| Crystal | Case | Theory | Remark | Result |
|---|---|---|---|---|
| amorphous InGaZnO_x (In/Ga/Zn molar ratio 3/1/1) | O atom (bonded to 3 In and 1 Zn at 2.02 to 2.28 Å), defect-free, melt-quenched sample 3 | LAK on r2SCAN geometries | such values missed their lab check; a learned potential made the glass | quadrupole coupling C_Q of ¹⁷O -1.93 MHz |
| amorphous InGaZnO4 quenched at 3 K/ps | O atom (neighbours Zn at 1.99 Å (which has 4 O), Zn at 2.00 Å (4 O), Ga at 2.06 Å (5 O), In at 2.25 Å (5 O); 2.3 Å from the defect) at an O vacancy (charge +2; the missing O was bonded to 1 In, 1 Ga and 2 Zn; nearest metals Zn at 1.8 Å, Zn at 1.8 Å, Ga at 2.7 Å, In at 3.0 Å and Zn at 3.0 Å) | LAK on r2SCAN geometries | such values missed their lab check; a learned potential made the glass; includes a lasting rearrangement of the glass; the sign means little, as η is near 1 | quadrupole coupling C_Q of ¹⁷O 2.66 MHz; field-gradient asymmetry η 0.88 |
| amorphous InGaZnO_x (In/Ga/Zn molar ratio 1/1/2) | O atom (bonded to 1 In, 1 Ga and 1 Zn; 2.62 Å from the defect) at interstitial H (charge -1; as a hydroxyl; nearest metals In at 2.5 Å, In at 2.6 Å, In at 2.8 Å, Zn at 2.8 Å and Ga at 3.0 Å) | HSE06 on r2SCAN geometries | such values missed their lab check; a learned potential made the glass; metals trap two of the electrons, and in HSE06 such forms are almost never as stable as charge +1; includes a lasting rearrangement of the glass | quadrupole coupling C_Q of ¹⁷O 5.95 MHz |
| amorphous-phase In2O3 | O atom (bonded to 3 In; 3.37 Å from the defect) at an O vacancy holding two H (charge +2; as one H on metal and a hydroxyl; the missing O was bonded to 4 In; nearest metals In at 2.0 Å, In at 2.3 Å, In at 2.4 Å, In at 3.0 Å and In at 3.7 Å) | HSE06 on r2SCAN geometries | such values missed their lab check; a learned potential made the glass | quadrupole coupling C_Q of ¹⁷O 3.43 MHz |
| amorphous-phase Ga2O3 | O atom (bonded to 3 Ga; 3.18 Å from the defect) at interstitial H (charge +1; as a hydroxyl; nearest metals Ga at 2.4 Å, Ga at 2.6 Å, Ga at 2.6 Å, Ga at 3.1 Å and Ga at 3.4 Å) | LAK on r2SCAN geometries | such values missed their lab check; a learned potential made the glass; includes a lasting rearrangement of the glass | quadrupole coupling C_Q of ¹⁷O 4.84 MHz |
| amorphous gallium-zinc oxide (2:1 Ga:Zn) | O atom (bonded to 3 Ga at 1.81 to 1.97 Å), defect-free, melt-quenched sample 2 | LAK on r2SCAN geometries | such values missed their lab check; a learned potential made the glass | quadrupole coupling C_Q of ¹⁷O 4.29 MHz |
| amorphous indium-zinc oxide (2:1 In:Zn) | O atom (bonded to 3 In and 1 Zn; 2.90 Å from the defect) at interstitial H (charge -1; as H on metal; nearest metals Zn at 1.7 Å, In at 2.0 Å, Zn at 2.7 Å, In at 2.8 Å and In at 3.2 Å) | LAK on r2SCAN geometries | such values missed their lab check; a learned potential made the glass; usually not the lowest form at this charge; the sign means little, as η is near 1 | quadrupole coupling C_Q of ¹⁷O -1.79 MHz |
| amorphous indium-gallium oxide (3:1 In:Ga) | O atom (bonded to 1 In and 2 Ga at 1.83 to 2.27 Å), defect-free, melt-quenched sample 3 | LAK on r2SCAN geometries | such values missed their lab check; a learned potential made the glass | quadrupole coupling C_Q of ¹⁷O 3.72 MHz |
| amorphous InGaZnO_x (In/Ga/Zn molar ratio 2/2/1) | O atom (bonded to 1 In, 1 Ga and 1 Zn at 1.83 to 2.19 Å), defect-free, melt-quenched sample 1 | LAK on r2SCAN geometries | such values missed their lab check; a learned potential made the glass; the sign means little, as η is near 1 | quadrupole coupling C_Q of ¹⁷O 4.86 MHz |
| amorphous In-Ga-Zn oxide (In:Ga:Zn = 10:1:1) | O atom (bonded to 3 In; 3.95 Å from the defect) at interstitial H (charge +1; as a hydroxyl; nearest metals In at 2.6 Å, In at 2.7 Å, In at 2.8 Å, Ga at 3.0 Å and In at 3.2 Å) | r²SCAN | such values missed their lab check; a learned potential made the glass | quadrupole coupling C_Q of ¹⁷O 5.75 MHz; field-gradient asymmetry η 0.10 |
| amorphous In-Ga-Zn oxide (In:Ga:Zn = 1:4:1) | O atom (bonded to 1 In and 3 Ga; 2.97 Å from the defect) at an O vacancy holding one H (charge +1; as H on metal; the missing O was bonded to 1 In and 2 Ga; nearest metals Ga at 1.9 Å, In at 2.5 Å, Ga at 2.9 Å, Ga at 2.9 Å and Ga at 3.3 Å) | HSE06 on r2SCAN geometries | such values missed their lab check; a learned potential made the glass; the sign means little, as η is near 1 | quadrupole coupling C_Q of ¹⁷O 2.20 MHz |
| amorphous In-Ga-Zn oxide (In:Ga:Zn = 1:1:4) | O atom (bonded to 1 In and 4 Zn; to 4 Zn without the defect; 3.63 Å from the defect) at interstitial H (charge +1; as a hydroxyl; nearest metals In at 2.5 Å, Zn at 2.5 Å, Zn at 2.5 Å, Zn at 2.7 Å and In at 2.8 Å) | HSE06 on r2SCAN geometries | such values missed their lab check; a learned potential made the glass; includes a lasting rearrangement of the glass | quadrupole coupling C_Q of ¹⁷O 2.08 MHz |
| amorphous In-Ga-Zn oxide (In:Ga:Zn = 2:1:1) | O atom (bonded to 4 In at 2.15 to 2.47 Å), defect-free, quenched sample 7 | r2SCAN with semicore states | such values missed their lab check; a learned potential made the glass | quadrupole coupling C_Q of ¹⁷O -1.50 MHz |
| amorphous InGaZnO_x (In/Ga/Zn molar ratio 5/1/3) | O atom (bonded to 3 In and 1 Zn; 3.08 Å from the defect) at an O vacancy holding two H (charge 0; as two H on metals; the missing O was bonded to 3 In and 1 Zn; nearest metals In at 1.9 Å, In at 2.5 Å, In at 2.5 Å, Zn at 2.6 Å and In at 3.6 Å) | r²SCAN | such values missed their lab check; a learned potential made the glass | quadrupole coupling C_Q of ¹⁷O -3.17 MHz; field-gradient asymmetry η 0.16 |
| amorphous indium-zinc oxide (1:3 In:Zn) | O atom (bonded to 1 In and 3 Zn; 3.11 Å from the defect) at interstitial H (charge -1; as a hydroxyl; nearest metals In at 2.4 Å, Zn at 2.5 Å, Zn at 2.6 Å, Zn at 2.8 Å and Zn at 2.9 Å) | r²SCAN | such values missed their lab check; a learned potential made the glass; it may ionize in a larger cell; metals trap two of the electrons, and in HSE06 such forms are almost never as stable as charge +1; includes a lasting rearrangement of the glass | quadrupole coupling C_Q of ¹⁷O -1.72 MHz; field-gradient asymmetry η 0.57 |
| amorphous In-Ga-Zn oxide (In:Ga:Zn = 4:2:3) | O atom (bonded to 2 In and 1 Zn at 1.95 to 2.06 Å), defect-free, quenched sample 3 | r²SCAN | such values missed their lab check; a learned potential made the glass | quadrupole coupling C_Q of ¹⁷O 5.25 MHz; field-gradient asymmetry η 0.58 |